Simulation summary

r²SCAN predicts that Ga8P3As5 (P2) has a shortest distance from P to its first shell of neighbours of 2.371 Å and a longest distance from P to its first shell of neighbours of 2.381 Å.